compound & symmetry & case & functional & remark & result \\
\hline
Zr5Ti4Ir4 & I4/m & - & PET-OMat-S (machine-learned potential) & without LO-TO splitting & top optical phonon 288 cm-1 \\
GaCo$_4$Se$_8$ & No. 216 & (001) surface plane, 5.0 Å slab & HSE06 & - & density of states within about 0.2 eV of the Fermi level 0.390 states/eV per atom \\
PbY$_2$Te$_4$ & No. 12 & (001) surface plane, 20.4 Å slab & PBEsol & - & mean distance to the nearest neighbour 3.021 Å; distance between the film's outermost nuclei 19.09 Å; shortest distance between two atoms 2.952 Å \\
Ag$_2$Rb$_2$GeS$_4$ & No. 15 & substitutional calcium on the silver site (site 1 of 2), substituted fraction x = 1/8 & HSE06 & doubtful: it includes the strain energy of another functional's geometry & substitution energy -1.49 eV \\
In$_2$Ag$_3$AuNi$_6$ & No. 156 & - & HSE06 & - & energy of formation 0.16 eV/atom \\
lithium aluminum ditelluride & No. 122 & substitutional gallium on the aluminum site, substituted fraction x = 1/16 & HSEsol & - & calculated widest gap near the Fermi level 2.925 eV; calculated gap between filled and empty levels 2.925 eV \\
Ga$_3$In$_5$As$_8$ & No. 156 & neutral arsenic vacancy (next to 4 In), 32-atom cell, chemical potentials of the pure elements & LDA & doubtful: it includes the strain energy of another functional's geometry & defect formation energy 2.31 eV \\
Ga$_2$Ru$_2$La & No. 139 & substitutional gold on the ruthenium site, substituted fraction x = 1/10 & BEEF-vdW & - & density of states within about 0.4 eV of the Fermi level 0.615 states/eV per atom \\
SnTe3 & P4/mmm & (110) surface, 15.7 Å film & r²SCAN+rVV10 & doubtful & work function 4.65 eV \\
SnV$_2$TaS$_8$ & No. 10 & substitutional indium on the vanadium site (site 2 of 2), substituted fraction x = 1/4 & r²SCAN+D3(BJ) & - & lattice constant a 6.187 Å; lattice constant b 3.498 Å; lattice constant c 11.43 Å; mean distance from the doped site to its 6 nearest neighbours 2.580 Å; change in volume per atom 3.634 % \\
PdBaP & No. 109 & (110) surface plane, 12.4 Å slab & r²SCAN+SOC & - & calculated band gap 0.00 eV \\
Rh$_2$Lu Laves phase & - & substitutional nickel on the rhodium site, substituted fraction x = 1/16 & HSE06 & doubtful: it includes the strain energy of another functional's geometry & substitution energy 0.61 eV \\
SnGeBi$_4$Te$_8$ & - & substitutional zirconium on the bismuth site (site 2 of 2) in a sheet, substituted fraction x = 1/8 & PBEsol & - & substitution energy -1.01 eV \\
In$_4$CdMgO$_8$ & No. 12 & neutral oxygen vacancy (next to 1 Cd, 2 In and 1 Mg), 28-atom cell, chemical potentials of the pure elements & MACE-MPA-0 (machine-learned potential) & - & defect formation energy 3.58 eV \\
VHf$_2$Ba$_3$O$_9$ & No. 164 & neutral interstitial copper atom, 30 atoms per supercell & PBEsol & doubtful & density of states within about 0.4 eV of the Fermi level 0.221 states/eV per atom \\
TiTl$_2$LiCl$_6$ & - & (10$\bar{1}$0) thin film, thickness t ≈ 12 Å (ordered-cell indices), F substitution at the outermost Cl sites & r²SCAN & - & electron affinity 3.57 eV \\